DFT results

Task: estimate the DFT-LDA result for a neutral vacant arsenic site (site 3 of 4) in In<sub>3</sub>Ga<sub>3</sub>As<sub>4</sub>Sb<sub>2</sub> (Pm) (24 atoms per supercell, pure elements as reference).
Answer: formation enthalpy 1.99 eV

Q: What does DFT (r2SCAN) give for SrZn<sub>4</sub>Si<sub>3</sub> (P4/mmm)?
A: The unit-cell edge length a is 4.330 Å and the unit cell dimension c is 7.713 Å.

Task: estimate the hybrid DFT (HSE06) result for a free-standing 2D crystal of Sn<sub>3</sub>Se<sub>4</sub> (R-3m) (number of layers: 1) (remark: doubtful).
Answer: workfunction 5.19 eV

Q: What does hybrid DFT (HSE06) give for a neutral indium-on-rhodium antisite in Rh<sub>6</sub>In<sub>3</sub>B<sub>2</sub>Sn<sub>2</sub> (P-62m) (simulation box of 26 atoms)?
A: The electronic density of states near the Fermi level (within about 0.4 eV) is 0.227 states/eV per atom.

Task: estimate the PET-OMat-S (machine-learned potential) result for a (10-10)-oriented surface of Zr<sub>3</sub>PtPd<sub>2</sub>Zn<sub>3</sub> (P-62m) (18.5 Å slab).
Answer: surface formation energy 1.62 J/m^2

Q: What does r2SCAN+D3(BJ) give for VTaO<sub>4</sub> (P2<sub>1</sub>/c)?
A: The magnetic moment per atom is 0.33 Bohr magnetons per atom.

Q: What does HSE12s give for a sheet of HfNbSn2S8?
A: The electronic density of states near the Fermi level (within about 0.4 eV) is 0.240 states/eV per atom.

Task: estimate the DFT (PBEsol) result for a neutral vacant tin site in strontium orthostannate (Pbam) (28 atoms per supercell, pure elements as reference) (remark: doubtful).
Answer: formation enthalpy 10.92 eV

Task: estimate the hybrid DFT (HSE06) result for Ir substituting for Be in orthorhombic BeSiN2 (Pna21) (1 in 8).
Answer: computed widest gap in the density of states around E<sub>F</sub> 1.934 eV, computed HOMO-LUMO gap 1.934 eV and total magnetization of the cell 3 Bohr magnetons

Task: estimate the DFT (r2SCAN) result for a (100) film of ZrAgAl (about 11 Å thick, with Cu for the outermost Ag).
Answer: workfunction 3.79 eV

Q: What does HSE12s give for Au<sub>2</sub>Sb (P6<sub>3</sub>/mmc)?
A: The computed band gap E<sub>g</sub> is 0.00 eV.

Q: What does hybrid DFT (HSE06) give for the (010) surface of CdGa4Bi4S (R3m) (4.4 Å film)?
A: The computed band gap E<sub>g</sub> is 1.41 eV.

Task: estimate the GFN1-xTB (tight binding) result for In<sub>6</sub>Al<sub>3</sub>GaP<sub>10</sub> (C2).
Answer: longitudinal sound velocity v<sub>l</sub> (polycrystalline) 5.285 km s⁻¹, transverse wave speed c<sub>T</sub> in a polycrystalline solid 2.727 km s⁻¹ and θ<sub>D</sub>^el 313.4 K

Q: What does DFT (r2SCAN) give for VMnRuZn (F-43m) (remark: doubtful)?
A: The unit-cell edge length a is 5.978 Å, the D<sub>calc</sub> is 8.468 g/cm3, the average nearest-neighbor distance ⟨d<sub>NN</sub>⟩ is 2.588 Å and the smallest interatomic separation is 2.588 Å.

Q: What does r2SCAN+rVV10 give for a (10-10)-oriented surface of NaLuO<sub>2</sub> (R-3m) (3.8 Å slab)?
A: The electron affinity is 2.65 eV.

Task: estimate the r2SCAN0 result for a neutral P vacancy in PBr5 (Pbcm) (48-atom cell).
Answer: computed HOMO-LUMO gap 1.751 eV, total magnetization of the cell 1 Bohr magnetons and largest local magnetic moment (spin contribution) 0.314 Bohr magnetons